* CoSe [P6₃/mmc, #194]: DFT-LDA (remark: doubtful) mean Fermi velocity 3.276 10⁵ m/s
* Cu₂AgCo [P4/mmm, #123]: DFT (PBE) (remark: doubtful) mean Fermi velocity 3.196 10⁵ m/s
* Janus PtSSe [P3m1, #156]: vdW-DF-C09 mean Fermi velocity 4.043 10⁵ m/s
* Au₂Pd [I4/mmm, #139]: DFT (PBEsol) mean Fermi velocity 8.268 10⁵ m/s
* ZrN [P63/mmc]: DFT (PBE) (remark: doubtful) mean Fermi velocity 4.704 10⁵ m/s
* CoRh [P6̄m2, #187]: DFT (PBE) mean Fermi velocity 3.743 10⁵ m/s, spin polarisation near the Fermi level -29.94 %, largest spin moment on one atom 2.042 μB
* α-Gd: revPBE mean Fermi velocity 3.398 10⁵ m/s, largest spin moment on one atom 7.818 μB; vs experimental value: ordered moment 6.44 μB (single crystal, for Gd, local 4f moment by spin density integration, below saturation at unstated measurement temperature, excludes conduction electron polarization, polarized neutron diffraction)
* GaAuTe₂ [R3m, #160]: DFT (PBEsol) (remark: doubtful) mean Fermi velocity 4.455 10⁵ m/s
* nickeline (NiAs) [P63/mmc]: optB88-vdW (remark: doubtful) mean Fermi velocity 5.399 10⁵ m/s
* CoNiAl2 [P4/mmm]: DFT (PBEsol) (remark: doubtful) mean Fermi velocity 3.531 10⁵ m/s
* beta-ZrSi: DFT (PBEsol) (remark: doubtful) mean Fermi velocity 4.869 10⁵ m/s
* NbTaC [P3m1, #156]: DFT (r2SCAN) (remark: doubtful) mean Fermi velocity 3.825 10⁵ m/s
* Ru2FePb [Fm-3m]: DFT-LDA mean Fermi velocity 2.876 10⁵ m/s, largest spin moment on one atom 2.992 μB
* IrPt3 [P4/mmm]: DFT-LDA (remark: doubtful) mean Fermi velocity 3.184 10⁵ m/s
* L11 CuNi [R3̄m, #166]: DFT (PBEsol) mean Fermi velocity 3.541 10⁵ m/s
* InGaPSb [P3m1]: DFT (PBE) (remark: doubtful) mean Fermi velocity 3.592 10⁵ m/s
* HfSTe [P3m1, #156]: DFT-LDA mean Fermi velocity 3.985 10⁵ m/s
* Tc₂NbTa [Fm3̄m, #225]: DFT (r2SCAN) mean Fermi velocity 5.328 10⁵ m/s